First-principles data

| Crystal | System | Functional | ⁶⁹Ga nuclear quadrupole coupling eQV_zz/h [MHz] | N↑ − N↓ in the atom's Voronoi cell [electrons] |
|---|---|---|---|---|
| wurtzite gallium nitride | Sb_N defect, charge +1, spin 1/2, about C1 symmetry, nucleus: Ga with 4 N at 1.92 to 1.96 Å, 5.01 Å from the atom with the most spin | PBEsol on HSE06 geometries | -11.2 | 0.008 |